{"formula": "zinc gallium sulfide", "sg": "P-3m1", "case": "under 8 GPa", "xc": "PBEsol+D3(BJ)", "theoretical band gap [eV]": 0.84}
{"formula": "ZrW2MoSe3S5", "sg": "Pm", "xc": "HSE06+D3(BJ)", "theoretical band gap [eV]": 0.00}
{"formula": "CdI2-type nickel(IV) oxide", "case": "uniaxially strained by -0.8% along [1-100]", "xc": "PBEsol0", "theoretical band gap [eV]": 3.49}
{"formula": "La4SeS3O4", "sg": "Cm", "case": "under 6 GPa", "xc": "LAK", "theoretical band gap [eV]": 1.90}
{"formula": "La2RhIn8", "sg": "P4/mmm", "xc": "PBEsol", "theoretical band gap [eV]": 0.00}
{"formula": "Hf3Ti3CoSb2", "sg": "P-62m", "case": "on the lattice of Hf3Zr3CoSb2", "xc": "r2SCAN", "theoretical band gap [eV]": 0.00}
{"formula": "TaSn3SSe7", "sg": "P3m1", "xc": "r2SCAN+D3(BJ)", "theoretical band gap [eV]": 0.00}
{"formula": "Ti2Fe2Rh2GaAl", "sg": "P-4m2", "case": "+4.5% shear strain between [100] and [001]", "xc": "HISS", "theoretical band gap [eV]": 1.36}